DFT results

Compound	Space group	Method	Depth of the other spin channel's band edge below the valence band maximum [eV]	Conduction band edge splitting ΔE$_{c}$ between spin channels [eV]
monoclinic AgV$_{2}$(PO$_{4}$)(P$_{2}$O$_{7}$)	No. 15	r2SCAN+U	1.04	1.23
La2Mn2O7	Fd-3m	r2SCAN+U	0.11	1.75
orthorhombic RbVCl$_{5}$	No. 44	r2SCAN+U+rVV10	0.60	0.77
tetragonal Cs$_{2}$CuMnBr$_{6}$	No. 129	r2SCAN+U+rVV10	0.47	2.58
Tl3VBr6	P21/c	r2SCAN+U+rVV10	0.16	1.17
cubic Ba$_{2}$PuTiO$_{6}$	No. 225	r2SCAN+U	1.06	0.79
orthorhombic Gd$_{2}$TiO$_{5}$	-	r2SCAN meta-GGA	0.11	0.00
monoclinic K$_{2}$CmF$_{7}$	No. 15	r2SCAN meta-GGA	0.21	2.71